Calculated properties

At the r2SCAN level, Co₂CuGe₂ in Pmma, #51 shows a MCIA on InP(001) (mismatch ≤ 2%) of 227 Å² and an in-plane strain for the best simple epitaxial match to (001)-oriented InP of 9.0 %.